We ran PBE+D3(BJ) on an ultrathin sheet of Bi3Sb3SeS2Te6 (remark: doubtful) and found that its electron affinity is 4.15 eV.

We ran PW91 on an ultrathin sheet of molybdenum ditelluride (under an in-plane biaxial strain of +1.5%) and found that its electron affinity is 4.07 eV.

We ran WC on a sheet of In2SeS (remark: doubtful) and found that its electron affinity is 4.53 eV.

When an ultrathin sheet of In2GaSe3 (uniaxial ε = +0.5% along the shortest lattice translation) is calculated with HSE06@PBE, the electron affinity is 3.88 eV.

When an ultrathin sheet of WTiMoS6 (uniaxial strain ε_yy = +1%, y in-plane and ⊥ shortest lattice vector) is calculated with PW91, the electron affinity is 5.92 eV.

We ran rSCAN on an ultrathin sheet of hafnium nitride iodide and found that its electron affinity is 4.00 eV.

We ran PBE+SOC on an ultrathin sheet of MoSSe (under an in-plane biaxial strain of -1%) (remark: doubtful) and found that its electron affinity is 3.53 eV.

We ran HSE06@PBE on an ultrathin sheet of SnSb2Te4 and found that its electron affinity is 4.00 eV.